DFT results

Task: estimate the HSE06 ΔSCF on r2SCAN+rVV10 geometries result for a surface Si atom (bonded to 4 Si and Cl; 2.9 Å below the adsorbate-free surface's top heavy atom) beside intact adsorbed 1,3-dimethylimidazol-2-ylidene on chlorine-passivated Si(100)-2×1 surface with a single Cl on every dimer atom (coverage 0.85 per nm²) (remark: a bond of the surface opens).
Answer: E_B(Si 2p3/2) (adsorbate-free surface E_vac = 0, calibrated to one experimental line) 105.49 eV and Si 2p3/2 core-level shift with respect to the substrate line 0.42 eV